DFT results

r2SCAN with semicore states gives an O atom (bonded to 2 In and 2 Zn at 2.01 to 2.28 Å) in amorphous ternary oxide containing indium and zinc in a mole ratio of 2 to 1 (sample 6, generated by quenching, no defect introduced) (remark: such values missed their lab check; a learned potential made the glass) an electric quadrupole coupling constant C_Q of the O-17 nucleus of 1.84 MHz. r2SCAN+rVV10 gives the reaction AsH3(g) + CH3* → AsH2* + CH4(g) (exchange with a surface group; the molecule's H atom bonds to the surface group's C atom, and the rest of the molecule stays on the surface) at a surface Ga atom at the trench's edge on β2(2×4) reconstruction of otherwise bare GaAs(001) (neighbouring As site occupied by H, cell area 2.55 nm²) (remark: not checked against measurements) a reaction energy with both reactants and products at infinite separation of -0.41 eV, a reaction energy at the most stable site found, from separated reactants to separated products of -0.94 eV and a reaction energy to the adsorbed product state, referenced to the separated reactants, before desorption of -0.64 eV. r2SCAN with half a core hole gives an O atom (neighbours Ga at 1.83 Å (which has 4 O), Ga at 1.84 Å (4 O), Zn at 1.94 Å (4 O); 2.25 Å from the defect) at an O vacancy (charge 0; the missing O was bonded to 2 Ga and 1 Zn; nearest metals Ga at 1.4 Å, Ga at 1.7 Å, Zn at 2.3 Å, Ga at 3.1 Å and Ga at 3.1 Å) in amorphous ternary oxide containing gallium and zinc in a mole ratio of 2 to 1 (1 eV line broadening, absolute energy scale set by the measured peak of ZnO) (remark: such values missed their lab check; a learned potential made the glass) an O K-edge absorption onset at a cross section of 0.25 Mb of 532.74 eV, a centre of gravity of the oxygen K-edge X-ray absorption spectrum over 528–548 eV of 539.36 eV, an oxygen K-edge absorption peak energy (1st of 2 peaks) of 537.2 eV and an energy of the 2nd of 2 maxima in the oxygen K-edge X-ray absorption spectrum of 545.7 eV. r2SCAN+rVV10 predicts that a surface O atom (bonded to H and Si, and to In of the adsorbate; 3.4 Å below the adsorbate-free surface's top heavy atom) beside intact adsorbed InCl3 on TMS-functionalized α-cristobalite SiO₂(101) with 2.4 O-TMS and 2.4 OH per nm² (0.61 nm⁻² coverage) (remark: one of several forms of this termination) has an internuclear distance of the oxygen-hydrogen bond of 0.97 Å, an internuclear distance of the oxygen-silicon bond of 1.68 Å and an O–In(ads) bond length of 2.23 Å. DD-PBE0 on HSE06 geometries predicts that the (Al_Si–Cl_C) defect complex in 4H-SiC (4H polytype, charge -1, spin 1/2, on the hexagonal site of C and the quasi-cubic site of Si, about C1 symmetry, nucleus: C with 4 Si at 1.84 to 1.90 Å, 1.84 Å from the atom with the most spin) has a carbon-13 contact hyperfine coupling of 33.7 MHz, a dipolar part of the ¹³C hyperfine interaction, (A∥ − A_iso)/2 of 1.81 MHz and a Voronoi atomic spin population ρ of 0.031 electrons. r2SCAN gives P on a Cu site at the metastable structure of the coincident-site interface of θ-CuAl₂(001) (Al termination) with WC-type TaN(0001) (Ta termination) (one solute per 1.08 nm² of interface, lattice-matched at 3:15 surface cells with a 15° twist, mismatch strain of 0.1% and -3.7% taken up by TaN) (remark: not checked against measurements; an idealized interface, with no sites tried inside the TaN; the clean interface may be only metastable) an E_seg at the most stable segregation site, relative to a substitutional site in bulk CuAl₂ (negative if bound) of -1.71 eV. DD-r2SCAN gives the (N_Ge–Si_Ge) defect complex in diamond-cubic Ge (most favourable atomic arrangement for each defect charge) a relaxation volume in charge state -1 with the Fermi level at the valence band maximum of -23.4 Å^3, a V_rel (q = -1, E_F = CBM) of -31.1 Å^3, a minimum dE_f/dε over defect orientations for biaxial tensile strain in the (001) plane, q = -1, E_F at the VBM of 123 meV/%, a largest (most positive) strain derivative of the formation energy among defect orientations, (001) biaxial tension, charge state -1, Fermi level at the valence band maximum of 149 meV/%, a strain derivative of the defect formation energy for uniaxial stress along [110] (tensile strain positive), charge state -1, E_F at the VBM, minimum over defect orientations of -11 meV/% and a maximum strain derivative of the defect formation energy over orientations, uniaxial tension along [110], charge state -1, Fermi level at the VBM of 139 meV/%. RPBE//r2SCAN+rVV10 gives the reaction O-H* + VOCl3 → O-VOCl2* + HCl (first ligand exchange) on hydroxyl-covered α-Al₂O₃(0001) surface bearing 15.3 bridging OH groups nm⁻² (1.37 nm² surface cell) (remark: not checked against measurements) a reaction energy with both reactants and products at infinite separation of 0.32 eV, a reaction energy at the most stable site found, from separated reactants to separated products of 0.09 eV, a reaction energy to the adsorbed product state, referenced to the separated reactants, before desorption of 0.23 eV and an energy cost of desorbing the gaseous product from the surface of 0.08 eV. ωB97M-V/SMD//B3LYP-D4 gives F⁻-mediated scission, with NH₄⁺ present, of the Ge-Ge σ bond in Ge(GeH₃)₃-GeH₃ in water (cluster model of germanium) (extra explicit H2O: 3, etchant: 1 mol/L, preassociated, pathway: direct, no adduct) (remark: this method missed its lab check; ωB97M-V's barriers for Ge and SiGe are far above those from measured etch rates) an activation free energy at 25 °C (largest rise from the reactants or any earlier minimum) of 168.5 kJ/mol and a log10(k_Eyring/s⁻¹) per bond at 25 °C with 1 mol/L pre-associated etchant of -16.7. PBEsol gives a single Pt atom adsorbed on the Ta(110) surface at a biaxial tensile strain of 3% (remark: the same calculation in r2SCAN+rVV10 missed its lab check on metal adatoms) an adatom binding energy relative to the free atom (negative = bound) of -7.702 eV. r2SCAN-D4/SMD//B3LYP-D4 predicts that Si–Si bond scission in Si(OH)₃-Si(SiH₃)₂GeH₃ (SiGe cluster model) by aqueous F⁻ (extra explicit waters: 3, etchant: 1 M, mechanism: associative) (remark: this method missed its lab check) has an activation free energy at 25 °C (largest rise from the reactants or any earlier minimum) of 36.7 kJ/mol and a per-bond log10 TST rate (rate in s⁻¹) for 1 M etchant at T = 25 °C of 6.4. r2SCAN predicts that a Zn atom (bonded to 4 O; 3.51 Å from the defect) at interstitial H (charge -1; as a hydroxyl; nearest metals Zn at 2.3 Å, Zn at 2.3 Å, Ga at 2.4 Å, Zn at 2.4 Å and Zn at 2.6 Å) in amorphous ternary oxide containing gallium and zinc in a mole ratio of 1 to 5 (remark: not checked against measurements; a learned potential made the glass; it may ionize in a larger cell; metals trap two of the electrons, and in HSE06 such forms are almost never as stable as charge +1; without the cell's charged background, about 0.2 eV higher per unit of positive charge; with the core hole its sign may differ) has an initial-state Zn 1s core-level binding energy shift relative to the Zn average in the defect-free film of -0.19 eV and an initial-state ΔBE(Zn 1s) vs. the same atom without the defect of 0.03 eV.